* In4Te2SeS in P3m1: HSE06@PBE calculated Eg 0.3 eV
* ordered W0.25Mo0.75N in No. 12, applied [100]–[010] shear of +4.5%: DFT (r2SCAN) calculated Eg 0.0 eV
* GeS, 2D slab: HSE06@PBE calculated Eg 2.4 eV
* ZrPtS4 in No. 12: PBE+D3(BJ) calculated Eg 0.8 eV